| Compound | Symmetry | System | Functional | Volume [Å³/atom] |
|---|---|---|---|---|
| rhombohedral C$_2$N$_5$Ti$_6$V | R3m | (0001)-plane biaxial strain: +1.5% | GFN1-xTB (tight binding) | 9 |
| Ge3Si3N8 | R-3m | +1.2% uniaxial strain along [1-100] | DFT-PBEsol | 9 |
| tetragonal NbS$_5$Ta | I4mm | at 1 GPa | DFT-PBEsol | 33 |
| CoNiGeSi | Pm | - | DFT-PBE | 13 |